Calculated properties

According to r2SCAN, a neutral Sb vacancy (V(Sb)) (next to 8 Cs and 3 K) in Cs4KRbSb2 (space group P-6m2) (32 atoms per supercell, pure elements as reference) has a defect formation enthalpy ΔH_f of 3.0 eV.
At the PET-MAD-S 1.6 (machine-learned potential) level, a neutral Ba vacancy (V(Ba)) (4-fold site) in BaO3Sn2 (space group C2) (36 atoms per supercell, pure elements as reference) shows a defect formation enthalpy ΔH_f of 6.9 eV.
According to HSE06, a neutral In-on-Zn antisite defect (In(Zn)) in In3Zn2 (space group P63/mmc) (Zn-rich environment, 30 atoms per supercell) (remark: doubtful: it includes the strain energy of another functional's geometry) has a defect formation enthalpy ΔH_f of 0.2 eV.
At the SG4 level, a neutral As-on-In antisite defect (As(In)) (site 2 of 4) in AsIn7Sb6 (space group I-4m2) (28 atoms per supercell, pure elements as reference) (remark: doubtful: it includes the strain energy of another functional's geometry) shows a defect formation enthalpy ΔH_f of 1.3 eV.
At the r2SCAN+rVV10 level, a neutral Be-on-Zn antisite defect (Be(Zn)) (site 1 of 6) in BePbS8Zn6 (space group Cm) (32 atoms per supercell, pure elements as reference) shows a defect formation enthalpy ΔH_f of -0.1 eV.
According to PET-OMAD-S (machine-learned potential), a neutral Sb vacancy (next to 1 Al, 2 Ga and 1 In) in InGa4AlSb6 (space group P2) (24-atom cell, from the pure elements) has a defect formation enthalpy ΔH_f of 2.5 eV.
According to WC, a neutral Ge vacancy (V(Ge)) in GeSnTe2 (space group Fdd2) (32 atoms per supercell, pure elements as reference) (remark: doubtful: it includes the strain energy of another functional's geometry) has a defect formation enthalpy ΔH_f of 0.9 eV.
According to vdW-DF-cx, a neutral Pt vacancy (site 1 of 3) in IrPt3Ge4 (space group Pm) (32-atom cell, from the pure elements) (remark: doubtful: it includes the strain energy of another functional's geometry) has a defect formation enthalpy ΔH_f of 1.2 eV.
According to PET-OMAD-S (machine-learned potential), a neutral N vacancy (V(N)) (next to 1 Al and 3 Ga) in Al2GaN2P (space group P3m1) (24 atoms per supercell, pure elements as reference) has a defect formation enthalpy ΔH_f of 3.0 eV.
According to r2SCAN+D3(BJ), neutral Li in an interstitial position (Li(i)) in O4SiTi (space group F-43m) (24 atoms per supercell, pure elements as reference) has a defect formation enthalpy ΔH_f of 1.1 eV.
According to PBEsol, a neutral Sc vacancy (V(Sc)) (site 2 of 4) in N2ScY (space group Pmm2) (32 atoms per supercell, pure elements as reference) (remark: doubtful) has a defect formation enthalpy ΔH_f of 9.2 eV.
According to PET-OMat-S (machine-learned potential), a neutral Te vacancy (V(Te)) in Pd7Te (space group Fm-3m) (Te-rich environment, 32 atoms per supercell) has a defect formation enthalpy ΔH_f of 2.2 eV.